| formula | space group | system | method | ionisation energy [eV] |
|---|---|---|---|---|
| HgZn2SSe2 | I-4m2 | (100) surface, 6.0 Å film | N12-SX | 5.75 |
| Cd2ZnS3 | Pmn21 | (100) surface, 8.0 Å film | GAM | 6.14 |
| BaNb2O6 | Pbam | (100) surface, film 9.1 angstroms in thickness | HSEsol | 6.87 |
| valentinite (Sb2O3) | - | (001) surface, film 10.8 angstroms in thickness | GGA-PBEsol | 5.35 |
| MgSbSe2Br | - | thin (110)-oriented layer, film thickness ~11 Å, plane indexed on the ordered lattice, Cl replacing the outermost Br atoms | r²SCAN | 6.00 |
| Na5InO4 | Pmmn | (100) surface, 11.0 Å film | PBEsol+D3(BJ) | 3.56 |
| SrMg2O3 | Immm | (010) surface, film 4.1 angstroms in thickness | GGA-PBEsol | 4.97 |
| Hf2TiS2Se4 | C2/m | two-dimensional structure, number of layers: 2 | HSE06+D3 | 6.04 |
| MgZn2S2Te | Imm2 | (100) surface, film 10.0 angstroms in thickness | HISS | 5.97 |
| CsO | Cmce | (110) surface, film 15.9 angstroms in thickness | GGA-PBEsol | 2.02 |
| In5GaP6 | C2 | (100) surface, film 18.5 angstroms in thickness | r²SCAN | 5.36 |
| KCdBiCl6 | P312 | (11-20) surface, 3.5 Å film | HSE12s | 7.93 |
| CaBe2N2 | I4/mcm | (100) surface, film 11.1 angstroms in thickness | HSE | 5.78 |
| CaGa2SiN4 | I-42m | (100) surface, film 12.3 angstroms in thickness | TASK | 5.32 |
| Sn2HgS3 | I4/mmm | (100) surface, 8.1 Å film | DFT-LDA | 5.09 |
| MgPb3S4 | R-3m | (10-10) surface, 3.5 Å film | r²SCAN | 4.49 |
| K2TlBr3 | Immm | (010) surface, film 9.8 angstroms in thickness | r²SCAN | 5.80 |
| CuBiS2 | R-3m | (11-20) surface, 8.3 Å film | r²SCAN+D4 | 5.18 |
| TlAt | Fm-3m | (001) surface, film 10.5 angstroms in thickness | DFT-LDA | 5.46 |
| Sr2AlBiO6 | I4/m | (100) surface, 8.3 Å film | r²SCAN | 5.84 |
| K2CaSn2S4 | C2/m | (100) surface, film 6.5 angstroms in thickness | WC | 3.83 |
| CsRbTe3 | Cmc21 | (110) surface, film 6.8 angstroms in thickness | r²SCAN | 4.02 |
| CsNa2F3 | Immm | (010) surface, film 4.6 angstroms in thickness | WC | 6.34 |
| MgHg4SeTe4 | Imm2 | (010) surface, film 6.8 angstroms in thickness | HSE | 5.28 |
| SnGeBi4Te8 | - | Sb substitutional on Bi (Sb_Bi) (site 1 of 2) in a sheet, 25% Sb doping | DFT-LDA | 5.04 |
| BaCdOS | P63mc | (11-20) surface, film 4.2 angstroms in thickness | r²SCAN+D3(BJ) | 4.72 |
| SrCa4O5 | C2/m | (010) surface, film 3.4 angstroms in thickness | r²SCAN+D3(BJ)-ATM | 3.77 |
| Bi2Sb4SeTe8 | C2/m | two-dimensional structure, number of layers: 2 | HSE06+D3(BJ) | 5.09 |
| CdGePAs | Cc | (010) surface, 16.5 Å film | GGA-PBEsol | 5.13 |
| MgCdZnTe3 | Cm | (010) surface, film 6.7 angstroms in thickness | HSE | 5.90 |
| HfSnPtSe6 | - | Sb substitutional on Sn (Sb_Sn) in a sheet, 1/4 substitution | r²SCAN | 5.54 |
| SrHOI | Pnma | (010) surface, 4.2 Å film | r²SCAN | 6.36 |